Simulation summary

When BaTiTeO6 (space group P-31c) is calculated with r2SCAN, the electrons per atom (filled shells, Ba 5p) is 5.9, the band centre from the valence band top (filled shells, Ba 5p) is -9.73 eV, the electrons per atom (filled shells, Ti 3d) is 1.9, the band centre from the valence band top (filled shells, Ti 3d) is -2.55 eV, the electrons per atom (filled shells, Te 5s) is 0.7 and the band centre from the valence band top (filled shells, Te 5s) is -8.47 eV.
We ran r2SCAN+rVV10 on rhombohedral GeSb6Te10 (space group R-3m, #166) and found that its electrons per atom (filled shells, Te 5s) is 1.9, its band centre from the valence band top (filled shells, Te 5s) is -11.45 eV, its electrons per atom (filled shells, Te 5p) is 4.2 and its band centre from the valence band top (filled shells, Te 5p) is -2.96 eV.
We ran r2SCAN on tetragonal In4Sn4Bi (space group I4/mmm, #139) and found that its electrons per atom (filled shells, Sn 5p) is 2.2, its band centre from the Fermi level (filled shells, Sn 5p) is -3.11 eV, its electrons per atom (filled shells, Bi 6s) is 1.8, its band centre from the Fermi level (filled shells, Bi 6s) is -10.81 eV, its electrons per atom (filled shells, Bi 6p) is 3.0 and its band centre from the Fermi level (filled shells, Bi 6p) is -3.00 eV.
When Cs2Tl3InI6 (space group C2/m) is calculated with r2SCAN+rVV10, the electrons per atom (filled shells, Cs 5p) is 6.0, the band centre from the valence band top (filled shells, Cs 5p) is -7.93 eV, the electrons per atom (filled shells, Tl 6s) is 2.0, the band centre from the valence band top (filled shells, Tl 6s) is -4.24 eV, the electrons per atom (filled shells, Tl 6p) is 0.9 and the electrons per atom (filled shells, In 5s) is 2.0.
We ran r2SCAN+rVV10 on triclinic C11H14ClNO3S (space group P-1, #2) and found that its electrons per atom (filled shells, N 2p) is 4.1, its band centre from the valence band top (filled shells, N 2p) is -5.37 eV, its electrons per atom (filled shells, S 3p) is 1.6, its band centre from the valence band top (filled shells, S 3p) is -7.25 eV, its electrons per atom (filled shells, Cl 3p) is 5.1 and its band centre from the valence band top (filled shells, Cl 3p) is -2.70 eV.
We ran r2SCAN on Ni5Al2 (space group Cccm) and found that its electrons per atom (filled shells, Ni 3d) is 8.9, its band centre from the Fermi level (filled shells, Ni 3d) is -1.94 eV, its electrons per atom (filled shells, Al 3p) is 2.4 and its band centre from the Fermi level (filled shells, Al 3p) is -3.99 eV.
When orthorhombic V3Rh3Ir2 (space group Immm, #71) is calculated with r2SCAN, the electrons per atom (filled shells, V 3d) is 3.8, the band centre from the Fermi level (filled shells, V 3d) is -2.17 eV, the electrons per atom (filled shells, Rh 4d) is 8.2, the band centre from the Fermi level (filled shells, Rh 4d) is -3.07 eV, the electrons per atom (filled shells, Ir 5d) is 7.9 and the band centre from the Fermi level (filled shells, Ir 5d) is -3.63 eV.
When rhombohedral NaGa3Te5 (space group R32, #155) is calculated with r2SCAN+rVV10, the electrons per atom (filled shells, Ga 4s) is 1.2, the band centre from the valence band top (filled shells, Ga 4s) is -6.78 eV, the electrons per atom (filled shells, Ga 4p) is 1.9, the electrons per atom (filled shells, Te 5s) is 1.7, the band centre from the valence band top (filled shells, Te 5s) is -10.66 eV and the electrons per atom (filled shells, Te 5p) is 4.3.
When monoclinic CsAuI2Br2 (space group P2_1/c, #14) is calculated with r2SCAN+rVV10, the electrons per atom (filled shells, Cs 5p) is 6.0, the band centre from the valence band top (filled shells, Cs 5p) is -6.99 eV, the electrons per atom (filled shells, Au 5d) is 9.3, the band centre from the valence band top (filled shells, Au 5d) is -4.02 eV, the electrons per atom (filled shells, I 5p) is 5.3 and the band centre from the valence band top (filled shells, I 5p) is -1.29 eV.
When Ti3Si (space group Pm-3m) is calculated with r2SCAN, the electrons per atom (filled shells, Ti 3d) is 3.0, the band centre from the Fermi level (filled shells, Ti 3d) is -1.49 eV, the electrons per atom (filled shells, Si 3p) is 3.3 and the band centre from the Fermi level (filled shells, Si 3p) is -3.36 eV.
We ran r2SCAN on LaRuZn (space group P21/c) and found that its electrons per atom (filled shells, Zn 3d) is 9.9 and its band centre from the Fermi level (filled shells, Zn 3d) is -7.14 eV.
We ran r2SCAN+U+rVV10 on monoclinic MnI2·2H2O (space group C2/m, #12) and found that its electrons per atom (filled shells, Mn 3d) is 5.2, its band centre from the valence band top (filled shells, Mn 3d) is -3.36 eV, its electrons per atom (filled shells, O 2p) is 5.1, its band centre from the valence band top (filled shells, O 2p) is -5.94 eV, its electrons per atom (filled shells, H 1s) is 0.4 and its band centre from the valence band top (filled shells, H 1s) is -8.59 eV.